Calculated properties

AsFCl2 [Cm] (at 4.5 GPa) was studied in rVV10, where its lowest optical phonon at the zone centre (negative if imaginary) equals 90.64 cm⁻¹.
Within hybrid DFT (HSE06), NbAlBa2O6 [Fm-3m] (remark: doubtful: it includes the strain energy of another functional's geometry) is found to have a formation energy of -3.09 eV/atom.
Within MS-B86bl, RuWSiGe3 [Amm2] (remark: doubtful: it includes the strain energy of another functional's geometry) is found to have a formation energy of -0.03 eV/atom.
CaBaPH [P63mc] was studied in DFT (r2SCAN), where its static dielectric constant equals 12.1.
Ba2ZnGe [R3m] was studied in DFT (r2SCAN), where its volume equals 38.2 Å³/atom.
Within r²SCANh+SOC, Sr3AsSb [Pmmn] (on the lattice of Sr3AsBi) is found to have a calculated band gap of 1.58 eV.
In3Al2N2P3 [R3m] (+2.4% uniaxial strain along [1-100]) was studied in DFT-PBEsol, where its volume equals 19.3 Å³/atom.
Within hybrid DFT (HSE06), Ru5TaSi4 [P4/mmm] is found to have a volume of 12.8 Å³/atom.
CaClI [C2/m] (+1.5% uniaxial strain along [001]) was studied in HISS, where its calculated smallest direct gap equals 5.803 eV.
Within DFT (r2SCAN), CO2 [C2] (-2% biaxial strain in the (001) plane) is found to have an energy relative to the unstrained cell of 7.126 meV/atom and a mean in-plane stress, positive in tension of -6.366 GPa.
Within hybrid DFT (HSE06), RbNa2CuS2 [I4/mmm] is found to have a volume of 27.4 Å³/atom.
PdNi3 [I4/mmm] (on the lattice of Pt3Pd) was studied in DFT-PBEsol, where its density of states within about 0.2 eV of the Fermi level equals 2.146 states/eV per atom, its mean Fermi velocity equals 1.989 10⁵ m/s, its spin polarisation near the Fermi level equals -82.80 % and its largest spin moment on one atom equals 0.828 μB.